Formula, Symmetry, Case, Method, Result
BaSr2Ca3, P4/mmm, +2% biaxial strain in the (100) plane, PBEsol, mean atomic volume 47.2 Å^3/atom
Al2NbVO8, Pmma, +1.2% biaxial strain in the (001) plane, PBEsol, harmonic mean of the directional hole effective masses 1.525 mₑ
BaZrPbO₅ (barium zirconium lead oxide), "C2/c, #15", under biaxial strain of -1% in the (100) plane, HSE06, longest Pb bond length in the first coordination shell 2.042 Å; perpendicular strain ε⊥ along the (100) normal 0.345 %
Re5Ag3, Cmm2, on the lattice of Nb5Ag3, HSE06, density of states within about 0.2 eV of the Fermi energy 0.776 states/eV per atom